Computed values

We ran r²SCAN+rVV10 on NaAsF6 in R-3 and found that its lowest optical phonon frequency at Γ is 102 cm^-1 and its highest zone-centre phonon wavenumber with the longitudinal-optical (LO) correction is 751 cm^-1.

We ran r²SCAN+rVV10 on Zn2TeO3Br2 in Pccn and found that its lowest optical phonon frequency at Γ is 16 cm^-1, its highest zone-centre phonon wavenumber with the longitudinal-optical (LO) correction is 792 cm^-1 and its minimum eigenvalue of the static dielectric tensor is 7.54.

When Zn2BiNaTe4 in P-3m1 is calculated with r²SCAN+rVV10, the lowest optical phonon frequency at Γ is 15 cm^-1, the highest zone-centre phonon wavenumber with the longitudinal-optical (LO) correction is 202 cm^-1 and the average frequency ω_avg of the polar lattice vibrations is 22 cm^-1.

We ran r²SCAN+rVV10 on TlAgCdSe2 in I-4m2 and found that its lowest optical phonon frequency at Γ is 23 cm^-1 and its highest vibrational frequency is 184 cm^-1.

We ran r²SCAN+rVV10 on rhombohedral perovskite CsGeBr3 and found that its lowest optical phonon frequency at Γ is 39 cm^-1, its highest zone-centre phonon wavenumber with the longitudinal-optical (LO) correction is 208 cm^-1 and its average frequency ω_avg of the polar lattice vibrations is 68 cm^-1.

When spinel CdY2Se4 is calculated with r²SCAN+rVV10, the lowest optical phonon frequency at Γ is 47 cm^-1 and the highest zone-centre phonon wavenumber with the longitudinal-optical (LO) correction is 246 cm^-1.

When ZnNa6S4 in P6_3mc is calculated with r²SCAN+rVV10, the lowest optical phonon frequency at Γ is 81 cm^-1, the highest zone-centre phonon wavenumber with the longitudinal-optical (LO) correction is 333 cm^-1 and the average frequency ω_avg of the polar lattice vibrations is 190 cm^-1.

When CdLa2S4 in I-42d is calculated with r²SCAN+rVV10, the lowest optical phonon frequency at Γ is -22 cm^-1 and the highest zone-centre phonon wavenumber with the longitudinal-optical (LO) correction is 322 cm^-1.

We ran r²SCAN+D4 on Ta2O7Te in C2 and found that its lowest optical phonon frequency at Γ is 56 cm^-1, its highest zone-centre phonon wavenumber with the longitudinal-optical (LO) correction is 971 cm^-1 and its minimum eigenvalue of the static dielectric tensor is 19.63.

When RaLiBr3 in R-3c is calculated with r²SCAN+rVV10, the lowest optical phonon frequency at Γ is 4 cm^-1, the highest zone-centre phonon wavenumber with the longitudinal-optical (LO) correction is 304 cm^-1 and the average frequency ω_avg of the polar lattice vibrations is 50 cm^-1.

We ran r²SCAN+rVV10 on TlGeI2Cl in Cm and found that its lowest optical phonon frequency at Γ is 24 cm^-1, its highest zone-centre phonon wavenumber with the longitudinal-optical (LO) correction is 298 cm^-1 and its average frequency ω_avg of the polar lattice vibrations is 34 cm^-1.

When LaLiTe2 in P2_1/c is calculated with r²SCAN+rVV10, the lowest optical phonon frequency at Γ is 55 cm^-1 and the highest zone-centre phonon wavenumber with the longitudinal-optical (LO) correction is 356 cm^-1.